Relaxed structures from a DFT study of an O vacancy near the interface of amorphous Al2O3 on monolayer WSe2

They can include metastable forms and reference structures, such as a clean host or a free molecule. Learned potentials proposed many of the starting structures, and made any amorphous part.

A periodic cell (Al64H8O99Se32W16, charge +1, net moment 1 μB), relaxed in r2SCAN+rVV10:
219
Lattice="13.1978 0 0 0 11.4296 0 0 0 19.3007" pbc="T T T"
Se 4.039 6.632 1.535
Se 7.353 6.639 1.55
Se 2.379 9.516 1.544
Se 5.688 9.518 1.524
Se 0.75 0.933 1.608
Se 4.035 0.946 1.556
Se 7.351 0.954 1.561
Se 10.645 0.954 1.61
Se 2.379 3.791 1.572
Se 5.693 3.788 1.568
Se 8.988 3.81 1.609
Se 12.272 3.834 1.648
Se 0.726 6.655 1.588
Se 10.641 6.676 1.611
Se 9 9.521 1.556
Se 12.283 9.531 1.579
W 4.036 2.846 3.236
W 2.401 5.697 3.228
W 5.691 5.702 3.22
W 4.041 8.546 3.185
W 0.741 8.572 3.232
W 7.331 8.556 3.196
W 2.407 11.412 3.234
W 5.69 11.42 3.211
W 8.979 11.417 3.241
W 7.337 2.846 3.251
W 0.75 2.851 3.269
W 10.627 2.855 3.284
W 8.985 5.714 3.26
W 12.282 5.726 3.286
W 10.638 8.577 3.252
W 12.296 11.419 3.267
Se 0.766 0.936 4.913
Se 4.054 0.936 4.898
Se 7.323 0.932 4.904
Se 10.621 0.93 4.929
Se 2.404 3.805 4.921
Se 5.681 3.805 4.905
Se 8.967 3.806 4.938
Se 12.293 3.806 4.947
Se 0.765 6.666 4.898
Se 4.049 6.657 4.877
Se 7.321 6.675 4.893
Se 10.625 6.684 4.936
Se 2.421 9.492 4.872
Se 5.671 9.504 4.852
Se 8.951 9.5 4.878
Se 12.297 9.516 4.92
H 1.399 7.481 7.038
H 1.754 10.979 7.075
H 9.561 6.209 7.395
O 12.384 0.589 7.678
H 7.448 8.505 7.681
O 6.978 9.352 7.78
O 9.72 10.288 7.75
O 1.408 2.28 7.926
O 1.491 10.491 7.864
Al 10.644 0.447 7.987
O 9.464 5.432 7.952
O 1.319 7.574 8.004
O 6.884 6.138 8.142
O 4.228 7.512 8.121
O 9.102 1.138 8.232
O 6.623 0.448 8.309
O 11.612 3.182 8.339
O 7.08 3.4 8.331
O 4.299 1.94 8.399
O 12.046 5.947 8.354
O 12.144 8.965 8.371
Al 8.04 10.885 8.359
Al 12.979 2.182 8.451
O 4.403 4.747 8.541
Al 5.335 8.941 8.491
O 4.229 10.302 8.637
Al 13.009 10.566 8.604
Al 5.385 3.304 8.699
Al 12.845 7.361 8.697
Al 10.904 4.704 8.84
Al 7.948 4.97 8.824
Al 5.378 6.315 8.89
Al 5.067 0.418 8.987
Al 2.739 7.316 9.039
Al 10.573 9.482 9.044
Al 2.629 2.018 9.061
Al 8.263 2.338 9.118
Al 2.463 10.281 9.394
O 9.318 3.706 9.56
O 11.36 11.051 9.629
O 5.944 8.02 9.829
O 2.324 5.847 9.9
O 2.69 0.491 10.024
O 9.869 8.25 9.981
O 0.704 10.109 10.085
O 8.346 10.444 10.106
O 13.145 1.769 10.247
Al 3.639 4.612 10.212
O 2.849 8.656 10.226
O 2.501 3.186 10.43
O 5.281 3.393 10.536
O 0.054 7.388 10.481
O 7.713 1.73 10.648
O 5.091 0.632 10.73
O 7.605 5.034 10.676
O 10.644 5.502 10.697
O 4.941 5.926 10.664
Al 11.911 0.725 11.11
Al 1.006 5.946 11.133
Al 8.491 8.934 11.14
O 0.062 4.428 11.262
Al 9.222 4.418 11.272
Al 10.725 7.265 11.337
Al 0.029 9.054 11.327
Al 8.502 0.258 11.444
Al 0.975 2.803 11.459
Al 5.724 7.601 11.495
Al 6.13 1.814 11.568
Al 6.044 4.731 11.611
Al 3.522 0.598 11.661
O 10.194 0.866 11.654
O 11.55 8.982 11.899
O 9.108 7.461 12.036
Al 2.991 8.652 12.019
O 6.865 8.867 12.045
O 10.443 3.424 12.156
Al 11.714 4.698 12.165
O 3.588 10.347 12.407
O 1.859 1.021 12.545
O 1.973 6.221 12.521
O 8.982 10.05 12.52
O 7.018 0.415 12.563
O 4.368 7.765 12.648
O 1.295 8.863 12.553
O 12.457 1.646 12.674
O 6.603 3.282 12.67
O 6.435 6.322 12.673
O 11.699 6.469 12.68
O 4.304 1.878 12.801
O 4.487 4.759 13.039
O 1.78 3.455 13.07
O 8.752 5.08 13.143
Al 10.552 1.853 13.212
Al 8.097 6.717 13.185
Al 10.621 9.863 13.23
Al 0.371 0.555 13.572
Al 7.287 9.598 13.641
Al 2.624 5.115 13.728
O 8.716 2.155 13.767
O 12.207 4.227 13.813
Al 4.993 6.45 13.832
Al 2.767 1.967 13.89
Al 5.213 3.214 13.933
Al 8.01 3.757 14.008
Al 3.921 10.361 14.143
O 10.787 11.399 14.07
Al 7.487 0.966 14.153
Al 11.771 7.015 14.337
Al 1.14 8.941 14.295
Al 0.485 3.559 14.395
O 7.866 7.99 14.391
O 10.857 8.578 14.478
O 5.545 9.912 14.636
O 0.441 10.526 14.685
O 3.546 6.197 14.846
O 2.841 9.087 14.842
O 7.891 10.824 14.801
O 3.304 0.445 14.866
O 6.122 1.782 14.942
O 0.931 1.858 14.86
O 6.534 4.291 14.887
O 10.963 2.253 14.965
O 3.659 3.192 14.961
O 0.166 7.628 14.97
O 1.402 4.907 15.065
Al 11.18 3.993 15.301
O 11.043 5.863 15.479
O 5.819 6.931 15.496
Al 10.619 0.603 15.747
O 9.308 4.099 15.827
Al 7.531 7.594 16.133
O 12.769 3.589 16.233
Al 10.519 8.89 16.227
O 8.916 1.159 16.377
Al 4.362 6.411 16.371
Al 5.737 10.107 16.424
O 12.232 0.511 16.542
Al 3.189 0.494 16.646
Al 6.571 4.66 16.598
O 9.373 7.646 16.611
O 9.896 10.443 16.581
Al 0.167 10.558 16.554
Al 8.201 10.873 16.557
Al 6.046 1.726 16.715
Al 0.283 1.854 16.693
Al 3.581 3.447 16.725
Al 0.85 4.788 16.732
Al 9.603 5.871 16.675
Al 3 8.938 16.663
Al 0.167 7.788 16.802
O 7.156 9.183 16.846
O 7.737 5.92 16.905
O 12.129 9.048 16.929
Al 8.912 2.77 17
O 4.794 4.768 17.017
O 1.316 9.158 16.998
O 4.039 10.361 16.962
O 6.561 0.115 17.097
O 1.485 0.471 17.073
O 4.298 1.843 17.168
O 7.113 3.064 17.279
O 1.958 3.533 17.324
O 3.693 7.581 17.381
O 0.341 6.241 17.487
O 10.44 5.369 18.135
O 10.21 2.803 18.161
H 11.338 5.713 18.223
H 11.743 2.314 18.335
O 12.748 2.145 18.404
H 10.392 3.761 18.361
H 13.106 2.848 18.966

A periodic cell (Al64H8O99Se32W16, charge +2), relaxed in r2SCAN+rVV10:
219
Lattice="13.1978 0 0 0 11.4296 0 0 0 19.3007" pbc="T T T"
Se 0.572 0.78 1.622
Se 3.854 0.793 1.581
Se 7.165 0.803 1.587
Se 10.465 0.81 1.65
Se 2.197 3.644 1.593
Se 5.511 3.64 1.591
Se 8.806 3.664 1.621
Se 0.543 6.508 1.6
Se 3.853 6.488 1.56
Se 7.163 6.497 1.572
Se 10.454 6.532 1.629
Se 2.199 9.363 1.578
Se 5.503 9.368 1.558
Se 8.811 9.375 1.578
Se 12.106 9.377 1.595
Se 12.087 3.693 1.666
W 2.21 5.553 3.249
W 5.504 5.556 3.243
W 3.858 8.393 3.221
W 7.149 8.409 3.227
W 5.506 11.271 3.242
W 0.564 2.702 3.284
W 3.854 2.695 3.257
W 7.16 2.699 3.273
W 10.446 2.737 3.305
W 8.798 5.568 3.277
W 12.106 5.585 3.301
W 0.555 8.411 3.257
W 10.455 8.435 3.27
W 2.224 11.264 3.261
W 8.78 11.259 3.268
W 12.138 11.257 3.284
Se 0.592 0.793 4.932
Se 3.869 0.791 4.925
Se 7.136 0.79 4.931
Se 10.455 0.788 4.913
Se 2.219 3.66 4.935
Se 5.498 3.657 4.924
Se 0.577 6.51 4.935
Se 3.859 6.502 4.905
Se 7.135 6.523 4.915
Se 10.444 6.539 4.945
Se 2.231 9.34 4.904
Se 8.773 9.343 4.907
Se 5.489 9.353 4.887
Se 12.117 9.356 4.944
Se 8.782 3.673 4.962
Se 12.119 3.674 4.964
H 1.451 8.249 7.159
H 1.663 11.237 7.232
Al 10.543 0.495 7.407
H 9.56 6.299 7.441
H 7.466 8.528 7.682
O 9.774 10.316 7.736
O 12.265 0.648 7.768
O 7.015 9.387 7.767
O 1.392 2.184 7.934
O 1.451 10.609 7.936
O 9.49 5.499 7.968
O 1.348 7.75 7.986
O 9.132 1.176 8.113
O 4.275 7.585 8.076
O 6.951 6.204 8.166
O 6.66 0.46 8.299
O 7.125 3.444 8.301
O 11.707 3.366 8.266
O 12.043 6.108 8.342
Al 8.078 10.904 8.339
O 4.341 1.994 8.367
Al 12.948 2.247 8.438
O 12.174 9.114 8.417
O 4.464 4.821 8.5
Al 5.358 9.02 8.472
O 4.234 10.371 8.628
Al 5.429 3.365 8.668
Al 12.86 7.51 8.658
Al 10.956 4.822 8.821
Al 7.99 5.001 8.831
Al 12.992 10.695 8.766
Al 5.428 6.396 8.866
Al 5.103 0.471 8.969
Al 2.676 2.058 9.023
Al 2.782 7.415 8.982
Al 8.314 2.359 9.057
Al 10.614 9.676 9.149
Al 2.481 10.36 9.435
O 9.376 3.711 9.536
O 2.361 5.943 9.829
O 5.949 8.093 9.817
O 11.528 11.037 9.896
O 10.008 8.347 10.047
O 2.724 0.579 10.051
O 8.446 10.459 10.076
Al 3.695 4.711 10.153
O 2.893 8.712 10.218
O 0.773 10.21 10.214
O 13.107 1.955 10.286
O 2.539 3.3 10.328
O 5.314 3.446 10.504
O 0.066 7.449 10.465
O 7.725 1.746 10.578
O 4.999 5.977 10.644
O 5.134 0.669 10.708
O 7.67 5.043 10.675
O 10.687 5.517 10.697
Al 11.776 0.956 11.029
Al 1.067 6.045 11.086
O 0.105 4.553 11.212
Al 8.564 8.957 11.157
Al 1.056 3.016 11.326
Al 9.281 4.38 11.258
Al 10.781 7.275 11.325
Al 0.104 9.04 11.336
Al 8.484 0.288 11.415
Al 6.164 1.866 11.538
Al 5.778 7.631 11.479
Al 6.099 4.758 11.594
Al 3.588 0.609 11.672
O 10.12 0.935 11.662
O 9.18 7.48 12.043
Al 3.067 8.686 12.009
O 6.927 8.882 12.036
O 10.55 3.394 12.127
Al 11.757 4.739 12.145
O 11.709 9.15 12.052
O 3.691 10.357 12.4
O 7.042 0.465 12.54
O 2.052 6.245 12.47
O 9.009 10.069 12.526
O 1.961 0.937 12.629
O 6.651 3.312 12.648
O 4.432 7.787 12.642
O 1.371 8.894 12.562
O 12.427 1.224 12.679
O 6.499 6.341 12.659
O 11.756 6.517 12.673
O 4.362 1.916 12.776
O 1.806 3.452 12.997
O 4.538 4.795 13.03
O 8.835 5.076 13.127
Al 8.164 6.713 13.177
Al 10.536 1.77 13.269
Al 10.612 9.879 13.3
Al 0.528 0.609 13.675
Al 2.708 5.159 13.694
Al 7.336 9.589 13.655
O 8.748 2.174 13.787
O 12.278 4.205 13.76
Al 5.064 6.484 13.829
Al 2.861 1.978 13.874
Al 5.284 3.252 13.919
Al 7.51 0.983 14.14
Al 8.103 3.79 14.059
Al 3.984 10.376 14.143
O 10.68 11.408 14.135
Al 11.8 7.066 14.336
Al 1.197 8.958 14.302
Al 0.563 3.601 14.372
O 7.925 7.983 14.393
O 10.865 8.597 14.531
O 5.597 9.902 14.64
O 0.472 10.543 14.673
O 3.602 6.245 14.826
O 2.892 9.117 14.846
O 7.916 10.844 14.802
O 3.389 0.467 14.879
O 6.159 1.811 14.937
O 1.008 1.915 14.866
O 3.708 3.225 14.932
O 6.591 4.321 14.877
O 11.029 2.261 14.957
O 1.478 4.941 15.026
O 0.201 7.66 14.968
Al 11.238 4.001 15.263
O 11.08 5.864 15.43
O 5.877 6.943 15.507
Al 10.66 0.63 15.8
O 9.342 4.1 15.79
Al 7.589 7.605 16.143
O 12.823 3.633 16.196
Al 10.559 8.918 16.282
O 8.959 1.184 16.394
Al 4.404 6.435 16.363
Al 5.791 10.117 16.427
O 12.302 0.558 16.542
Al 6.608 4.687 16.591
O 9.428 7.656 16.64
O 9.936 10.47 16.646
Al 0.218 10.593 16.567
Al 8.243 10.9 16.561
Al 3.256 0.508 16.656
Al 6.093 1.749 16.71
Al 0.372 1.915 16.713
Al 3.623 3.46 16.701
Al 0.903 4.821 16.696
Al 9.66 5.882 16.659
Al 3.053 8.96 16.668
Al 0.218 7.823 16.802
O 7.212 9.199 16.846
O 7.798 5.925 16.898
O 12.183 9.084 16.946
Al 8.949 2.796 17.008
O 4.825 4.785 16.999
O 1.367 9.191 16.986
O 4.096 10.373 16.975
O 6.602 0.136 17.093
O 1.546 0.497 17.063
O 4.345 1.871 17.164
O 7.152 3.092 17.274
O 1.977 3.515 17.268
O 3.728 7.592 17.38
O 0.404 6.267 17.465
O 10.527 5.369 18.094
O 10.258 2.825 18.157
H 11.423 5.717 18.184
H 11.809 2.358 18.34
H 10.454 3.784 18.348
O 12.816 2.206 18.402
H 13.173 2.891 18.986

A periodic cell (Al64H8O99Se32W16, charge +2), relaxed in r2SCAN+rVV10:
219
Lattice="13.1978 0 0 0 11.4296 0 0 0 19.3007" pbc="T T T"
Se 0.677 0.774 1.632
Se 3.968 0.786 1.583
Se 7.283 0.798 1.605
Se 10.572 0.801 1.65
Se 2.307 3.634 1.599
Se 5.625 3.629 1.603
Se 0.649 6.492 1.611
Se 3.966 6.471 1.562
Se 7.283 6.481 1.585
Se 2.306 9.351 1.571
Se 5.62 9.359 1.556
Se 8.929 9.369 1.595
Se 12.21 9.37 1.607
Se 8.913 3.653 1.657
Se 12.191 3.681 1.692
Se 10.567 6.52 1.656
W 3.969 8.382 3.212
W 7.259 8.398 3.231
W 5.617 11.26 3.245
W 0.679 2.694 3.297
W 3.963 2.687 3.263
W 7.263 2.691 3.296
W 10.556 2.699 3.329
W 2.322 5.542 3.256
W 5.616 5.545 3.252
W 8.911 5.558 3.302
W 12.217 5.573 3.322
W 0.667 8.402 3.257
W 10.569 8.424 3.287
W 2.336 11.251 3.256
W 8.91 11.26 3.285
W 12.23 11.259 3.296
Se 0.704 0.78 4.932
Se 3.977 0.778 4.925
Se 7.247 0.772 4.942
Se 2.331 3.65 4.947
Se 5.599 3.651 4.936
Se 0.693 6.505 4.943
Se 3.97 6.498 4.908
Se 7.244 6.517 4.928
Se 2.346 9.324 4.893
Se 5.592 9.339 4.88
Se 8.884 9.338 4.914
Se 12.233 9.356 4.949
Se 10.567 0.768 4.966
Se 8.896 3.653 4.983
Se 12.229 3.652 4.982
Se 10.56 6.531 4.966
H 1.578 7.97 7.116
H 1.869 11.056 7.056
H 9.605 6.316 7.411
H 7.507 8.76 7.373
O 12.455 0.607 7.67
O 7.022 9.52 7.733
O 9.796 10.176 7.794
O 1.62 10.519 7.82
Al 10.722 0.376 7.919
O 1.433 2.251 7.947
O 9.545 5.508 7.926
O 1.458 7.661 8.027
O 9.166 1.042 8.096
O 7.007 3.415 8.162
O 6.974 6.121 8.173
O 4.348 7.589 8.168
O 4.37 2.013 8.334
O 11.757 3.26 8.328
O 12.136 6.064 8.285
O 12.296 9.034 8.371
Al 8.152 10.885 8.356
O 6.817 0.669 8.493
Al 13.025 2.175 8.535
Al 5.454 8.992 8.523
O 4.399 4.859 8.553
O 4.4 10.384 8.61
Al 13.143 10.635 8.58
Al 5.364 3.421 8.654
Al 11.03 4.771 8.716
Al 8.036 4.88 8.716
Al 12.978 7.429 8.696
Al 8.04 2.136 8.816
Al 5.474 6.36 8.89
Al 5.145 0.528 8.991
Al 2.709 2.092 9.022
Al 2.852 7.383 9.083
Al 10.735 9.486 9.081
O 9.27 3.505 9.166
Al 2.599 10.359 9.353
O 11.4 11.088 9.612
O 2.87 0.557 9.934
O 6.135 8.103 9.851
O 2.384 5.945 9.961
O 0.838 10.241 10.073
O 8.351 10.481 10.125
Al 3.686 4.698 10.249
O 10.143 8.374 10.215
O 2.978 8.764 10.225
O 13.145 1.701 10.329
O 2.568 3.266 10.379
O 5.338 3.473 10.515
O 10.699 5.309 10.49
O 0.14 7.492 10.498
O 7.735 4.843 10.643
O 5.215 0.736 10.717
O 7.918 1.987 10.678
O 5.046 6.01 10.652
Al 9.014 3.598 10.896
Al 11.944 0.548 11.203
O 0.081 4.425 11.248
Al 1.014 5.965 11.152
Al 10.387 6.893 11.164
Al 8.468 8.996 11.199
Al 0.189 9.151 11.28
Al 8.538 0.291 11.446
Al 1.117 2.72 11.472
Al 5.794 7.682 11.513
Al 3.617 0.723 11.626
Al 6.141 1.946 11.616
Al 6.154 4.801 11.568
O 10.199 0.852 11.726
O 8.836 7.341 11.839
Al 11.648 4.663 12.017
Al 3.084 8.794 12.021
O 12.042 10.089 11.994
O 10.323 3.41 12.077
O 6.839 9.021 12.111
O 2.034 1.273 12.306
O 3.676 10.466 12.407
O 7.101 0.553 12.526
O 11.521 6.537 12.532
O 1.388 8.962 12.544
O 9.089 10.057 12.521
O 1.915 6.26 12.568
O 4.399 7.814 12.632
O 6.676 3.407 12.691
O 6.465 6.355 12.67
O 12.392 1.449 12.767
O 4.475 1.955 12.793
O 4.468 4.814 13.026
O 1.754 3.541 13.091
Al 10.521 1.953 13.173
Al 10.712 9.989 13.224
Al 8.094 6.758 13.279
O 12.115 4.239 13.724
Al 2.602 5.163 13.745
O 8.831 5.285 13.683
Al 7.215 9.646 13.74
Al 2.67 2 13.84
O 8.732 2.251 13.845
Al 4.982 6.471 13.806
Al 5.187 3.273 13.939
Al 7.974 3.859 14.058
Al 7.487 1.05 14.155
Al 11.743 7.017 14.239
Al 3.919 10.467 14.155
Al 0.438 3.655 14.349
Al 1.127 9.047 14.273
O 10.949 11.382 14.256
Al 12.727 0.711 14.371
O 7.867 8.093 14.405
O 10.865 8.608 14.361
O 5.542 9.998 14.679
O 3.265 0.536 14.848
O 3.537 6.253 14.846
O 2.831 9.187 14.838
O 0.374 10.564 14.767
O 7.928 10.916 14.797
O 0.854 1.96 14.892
O 11.028 2.242 14.922
O 3.606 3.236 14.931
O 6.465 4.288 14.949
O 0.139 7.689 14.889
O 6.124 1.81 14.965
O 1.349 4.982 15.071
Al 11.148 4.042 15.302
O 11.09 5.914 15.46
O 5.838 6.953 15.467
Al 10.54 0.657 15.881
O 9.409 4.088 16.003
Al 7.542 7.619 16.135
Al 10.524 8.928 16.148
O 12.697 3.677 16.24
O 12.306 0.625 16.384
Al 4.372 6.47 16.355
O 8.923 1.215 16.504
Al 5.712 10.141 16.483
Al 3.185 0.558 16.634
Al 6.54 4.704 16.644
O 9.392 7.676 16.555
O 9.882 10.471 16.595
Al 0.205 10.591 16.612
Al 8.174 10.902 16.584
Al 6.04 1.776 16.734
Al 3.536 3.484 16.688
Al 0.777 4.85 16.72
Al 9.626 5.892 16.662
Al 0.147 7.831 16.732
Al 2.998 8.996 16.653
Al 0.439 2.043 16.782
O 7.16 9.227 16.838
O 7.738 5.951 16.908
O 12.121 9.112 16.884
O 4.735 4.815 17.026
O 1.316 9.175 17.011
O 4.016 10.434 16.965
O 6.55 0.156 17.12
O 1.493 0.52 17.106
O 4.282 1.907 17.16
Al 8.906 2.826 17.162
O 1.847 3.457 17.233
O 7.097 3.111 17.341
O 3.789 7.689 17.359
O 0.381 6.322 17.481
O 10.45 5.416 18.141
H 11.723 2.341 18.35
O 10.243 2.819 18.291
H 11.283 5.853 18.343
O 12.733 2.14 18.404
H 10.45 3.787 18.428
H 13.079 2.69 19.123

A periodic cell (Al64H8O99Se32W16, charge +1, net moment 1 μB), relaxed in r2SCAN+rVV10:
219
Lattice="13.1978 0 0 0 11.4296 0 0 0 19.3007" pbc="T T T"
Se 3.945 1.321 1.532
Se 7.266 1.327 1.524
Se 2.293 4.168 1.542
Se 5.604 4.167 1.529
Se 8.895 4.191 1.545
Se 0.65 7.044 1.54
Se 3.952 7.012 1.51
Se 7.255 7.023 1.51
Se 10.553 7.053 1.548
Se 2.294 9.893 1.525
Se 5.598 9.893 1.494
Se 8.911 9.905 1.521
Se 12.196 9.91 1.54
Se 0.681 1.293 1.601
Se 10.572 1.3 1.578
Se 12.201 4.198 1.57
W 2.326 0.356 3.221
W 5.605 0.365 3.179
W 8.902 0.368 3.212
W 12.211 0.351 3.248
W 0.656 3.224 3.233
W 3.953 3.226 3.204
W 7.255 3.226 3.204
W 10.542 3.233 3.192
W 2.31 6.076 3.195
W 5.604 6.077 3.188
W 8.897 6.094 3.204
W 12.2 6.1 3.218
W 0.645 8.948 3.198
W 3.959 8.923 3.163
W 7.241 8.935 3.16
W 10.552 8.95 3.212
Se 3.959 7.031 4.846
Se 2.327 9.863 4.843
Se 5.591 9.884 4.826
Se 8.875 9.889 4.843
Se 0.678 1.317 4.895
Se 3.975 1.318 4.87
Se 7.237 1.319 4.865
Se 10.55 1.261 4.94
Se 2.309 4.181 4.884
Se 5.605 4.18 4.869
Se 8.895 4.178 4.872
Se 12.188 4.184 4.886
Se 0.665 7.04 4.861
Se 7.242 7.048 4.855
Se 10.542 7.044 4.881
Se 12.179 9.891 4.911
H 1.495 7.454 7.086
H 1.847 10.733 7.067
Al 10.597 0.126 7.229
H 7.435 8.595 7.339
H 9.562 6.227 7.473
O 12.297 0.431 7.73
O 6.982 9.361 7.728
O 9.791 9.965 7.794
O 9.52 5.386 7.934
O 1.577 10.418 7.939
O 9.169 0.836 7.952
O 1.388 2 8.026
O 1.436 7.461 8.059
O 7.008 3.222 8.159
O 11.836 3.236 8.244
O 6.95 5.928 8.155
O 4.344 7.447 8.206
Al 8.164 10.708 8.342
O 4.336 1.829 8.398
O 12.056 5.999 8.428
O 12.289 8.914 8.352
O 6.826 0.497 8.515
Al 12.933 1.999 8.497
Al 5.352 3.252 8.636
O 4.378 4.696 8.55
Al 5.438 8.855 8.578
Al 10.999 4.644 8.715
Al 8.025 4.696 8.703
Al 12.952 7.345 8.748
O 4.381 10.253 8.699
Al 13.074 10.516 8.693
Al 8.107 1.954 8.765
Al 5.464 6.191 8.881
Al 5.172 0.377 9.051
Al 2.673 1.895 9.096
O 9.312 3.333 9.122
Al 2.841 7.244 9.109
Al 10.749 9.406 9.132
Al 2.569 10.231 9.44
O 11.579 10.795 9.832
O 6.159 7.948 9.873
O 2.408 5.814 10.024
O 2.816 0.421 10.117
O 8.353 10.315 10.106
O 10.139 8.22 10.206
O 0.862 10.104 10.163
Al 3.704 4.543 10.268
O 2.987 8.611 10.261
O 13.093 1.674 10.361
O 2.515 3.141 10.398
O 5.327 3.313 10.483
O 10.575 5.093 10.542
O 0.15 7.405 10.546
O 7.974 1.814 10.626
O 7.759 4.641 10.621
O 5.082 5.835 10.651
O 5.209 0.6 10.782
Al 9.136 3.48 10.882
Al 10.338 6.74 11.143
Al 11.918 0.449 11.21
O 0.011 4.411 11.226
Al 1.009 5.91 11.182
Al 8.441 8.836 11.187
Al 0.959 2.858 11.338
Al 8.59 0.099 11.448
Al 0.18 9.041 11.365
Al 6.295 1.788 11.517
Al 5.803 7.492 11.526
Al 6.199 4.606 11.551
O 10.214 0.713 11.709
Al 3.621 0.503 11.752
O 8.773 7.173 11.798
O 10.376 3.186 12.131
Al 11.58 4.533 12.078
Al 3.117 8.623 12.052
O 6.811 8.859 12.142
O 12.116 9.922 12.221
O 7.137 0.412 12.497
O 11.459 6.403 12.534
O 9.098 9.89 12.47
O 3.769 10.252 12.477
O 1.887 6.079 12.621
O 4.403 7.605 12.641
O 1.433 8.797 12.59
O 1.933 0.71 12.718
O 6.593 3.191 12.654
O 6.462 6.155 12.684
O 12.422 1.232 12.8
O 4.265 1.802 12.855
O 1.69 3.264 13.016
O 4.419 4.648 13.039
Al 10.54 1.649 13.31
Al 8.085 6.601 13.271
Al 10.672 9.898 13.285
O 8.882 5.148 13.623
Al 0.48 0.453 13.741
O 12.146 4.13 13.737
Al 2.628 4.982 13.759
Al 4.982 6.284 13.824
Al 7.143 9.462 13.788
Al 2.763 1.845 13.932
O 8.707 2.119 13.869
Al 5.215 3.108 13.918
Al 7.478 0.913 14.137
Al 11.684 6.895 14.243
Al 3.906 10.286 14.241
O 10.581 11.36 14.203
Al 8.154 3.75 14.278
Al 1.144 8.826 14.315
Al 0.428 3.447 14.361
O 7.839 7.918 14.418
O 10.823 8.486 14.4
O 5.505 9.782 14.758
O 0.429 10.403 14.755
O 7.838 10.76 14.8
O 6.086 1.652 14.945
O 0.943 1.785 14.93
O 6.51 4.149 14.931
O 3.528 6.102 14.861
O 0.1 7.513 14.898
O 2.83 9.001 14.904
O 3.316 0.358 14.977
O 10.965 2.176 15.012
O 3.627 3.119 14.964
O 1.384 4.759 15.044
Al 11.158 3.915 15.295
O 11.043 5.767 15.465
O 5.826 6.78 15.495
Al 10.586 0.544 15.864
O 9.29 3.967 15.931
O 12.73 3.519 16.199
Al 7.511 7.475 16.161
Al 10.48 8.794 16.175
Al 4.348 6.323 16.374
O 8.91 1.07 16.511
O 12.224 0.434 16.598
Al 6.516 4.57 16.637
O 9.351 7.538 16.567
Al 5.69 9.986 16.555
O 9.854 10.328 16.603
Al 0.135 10.455 16.61
Al 8.167 10.783 16.572
Al 3.163 0.402 16.747
Al 6.011 1.623 16.718
Al 3.537 3.346 16.73
Al 0.819 4.676 16.706
Al 9.589 5.775 16.673
Al 0.107 7.667 16.746
Al 2.964 8.845 16.726
Al 0.294 1.801 16.765
O 7.717 5.808 16.944
O 12.085 8.939 16.884
O 7.137 9.071 16.878
O 4.736 4.677 17.04
O 1.267 9.02 17.014
O 6.53 0.016 17.133
O 1.452 0.366 17.146
Al 8.857 2.678 17.137
O 3.994 10.265 17.073
O 4.273 1.765 17.202
O 7.057 2.966 17.319
O 1.884 3.367 17.299
O 3.742 7.513 17.396
O 0.345 6.139 17.452
O 10.452 5.34 18.139
H 11.356 5.67 18.218
H 11.653 2.331 18.344
O 10.162 2.798 18.271
O 12.667 2.178 18.409
H 10.353 3.77 18.411
H 13.011 2.884 18.977
